formula	space group	measured	functional	result
InLa3Se6	P21212, No. 18	-	r²SCAN	density 6.06 g/cm³; energy above competing phases -6 meV/atom; cohesive energy 4.88 eV/atom
BrLuN3Sb12Zr19	P312, No. 149	-	r²SCAN	density 7.78 g/cm³; cohesive energy 5.41 eV/atom; states at Fermi level 0.43 per eV per atom
Cu3NdNi4O12	R-3, No. 148	-	r²SCAN	density 6.68 g/cm³; energy above competing phases 93 meV/atom; states at Fermi level 0.15 per eV per atom
BiGe3Th4	Pmmm, No. 47	-	r2SCAN+rVV10	density 9.53 g/cm³; energy above competing phases 27 meV/atom; cohesive energy 5.89 eV/atom; states at Fermi level 0.40 per eV per atom
AgHg2InSe4	Cm, No. 8	-	r2SCAN+rVV10	density 6.93 g/cm³; energy above competing phases 29 meV/atom; cohesive energy 2.61 eV/atom
KMo2O12P3	P212121, No. 19	-	r2SCAN+U	density 3.43 g/cm³; energy above competing phases 14 meV/atom
In2Te	P-3m1, No. 164	In2Te (phase not stated): density 6.47 g/cm³	r2SCAN+rVV10	density 6.56 g/cm³; energy above competing phases 24 meV/atom; cohesive energy 2.87 eV/atom; states at Fermi level 0.32 per eV per atom
Ni3Si	I-4	Ni3Si (Cu3Au type, Pm-3m): density 7.905 g/cm³	r²SCAN	density 7.80 g/cm³; energy above competing phases 82 meV/atom; cohesive energy 4.99 eV/atom; states at Fermi level 0.63 per eV per atom
Lu14O47Si14	C2/m, No. 12	-	r²SCAN	density 6.24 g/cm³; energy above competing phases 24 meV/atom; cohesive energy 6.85 eV/atom
Au12As	R-3	-	r²SCAN	density 17.63 g/cm³; energy above competing phases 74 meV/atom; cohesive energy 3.31 eV/atom; states at Fermi level 0.28 per eV per atom
HfInRh2	I4/mmm, No. 139	-	r²SCAN	density 12.49 g/cm³; energy above competing phases -62 meV/atom; cohesive energy 5.80 eV/atom; states at Fermi level 0.28 per eV per atom
ordered In2Te0.5Se2.5	Imma, No. 74	-	r2SCAN+rVV10	density 5.87 g/cm³; energy above competing phases 8 meV/atom; cohesive energy 3.28 eV/atom
KMnW2O8	P-1	-	r2SCAN+U	density 5.23 g/cm³; energy above competing phases 23 meV/atom
I4TeZn3	I-4m2, No. 119	-	r2SCAN+rVV10	density 5.05 g/cm³; energy above competing phases 7 meV/atom; cohesive energy 2.30 eV/atom
N4ScZr3	Pm-3m, No. 221	-	PBEsol	density 6.69 g/cm³; energy above competing phases 0 meV/atom; states at Fermi level 0.28 per eV per atom
cubic CW	-	CW (P-6m2): cohesive energy 376 kcal/mol; CW (hexagonal, P-6m2): density 15.6 g/cm³	r²SCAN	density 15.64 g/cm³; cohesive energy 7.48 eV/atom; states at Fermi level 0.498 per eV per atom
In3Mn3O12SbTi	R3, No. 146	-	r2SCAN+U	density 5.88 g/cm³
Hg2In8S13Se3Sn	R3m, No. 160	-	r2SCAN+rVV10	density 5.44 g/cm³; energy above competing phases 6 meV/atom
Sb2O(SO4)(TeO3)	P-1	-	r²SCAN	density 4.78 g/cm³; energy above competing phases -11 meV/atom; cohesive energy 4.11 eV/atom
KP4Pa3	R-3m, No. 166	-	r²SCAN	density 7.19 g/cm³; energy above competing phases 30 meV/atom; cohesive energy 5.43 eV/atom; states at Fermi level 0.68 per eV per atom
CaHfN2	R-3m, No. 166	-	r²SCAN	density 7.89 g/cm³; energy above competing phases -187 meV/atom; cohesive energy 6.35 eV/atom
SrMn(PO4)2	C2/m	-	r2SCAN+U	density 3.76 g/cm³; energy above competing phases -14 meV/atom
ordered SnSe0.75S0.25	R-3m, No. 166	-	r2SCAN+rVV10	density 5.50 g/cm³; energy above competing phases 69 meV/atom; cohesive energy 3.55 eV/atom
NbSn2	I4/mcm, No. 140	NbSn2 (Fddd): density 8.08 g/cm³	r²SCAN	density 8.13 g/cm³; energy above competing phases 40 meV/atom; cohesive energy 4.35 eV/atom; states at Fermi level 0.64 per eV per atom